Simulation summary

## Al (Fm-3m), Pd on Al's site next to a vacancy of Al, in the lowest form on its migration path
r²SCAN results
remark: a rival form or path lies close; the same calculation in PBEsol missed its lab check
relaxation volume ΔV_rel: -8.2 Å³